First-principles data

| Formula | Case | Functional | Remark | log10 uptake rate on Ru(0001) minus log10 uptake rate on HfO₂ at 150 °C | log10 uptake rate on Ru(0001) minus log10 uptake rate on HfO₂ at 250 °C |
|---|---|---|---|---|---|
| pair of bare Ru(0001) and, as its reference, amorphous HfO₂ with 6.7 OH/nm² | initial uptake of (cyclopentadienyl)tris(dimethylamido)hafnium after the inhibitor 2,2,6,6-tetramethyl-3,5-heptanedione (enol) (100 Pa; a layer with a one-molecule gap in each cell wherever it stays), under 10 Pa of precursor | transition-state theory on optB88-vdW//r²SCAN+rVV10 (no better than guessing on published processes) | r2SCAN+rVV10 missed its lab check on sticking probabilities; first steps on ideal surfaces, not a film's selectivity; one patch of a glass that a learned potential made; this approach missed its lab check on selectivity; uptake on Ru(0001) is rough | 0.0 | 0.0 |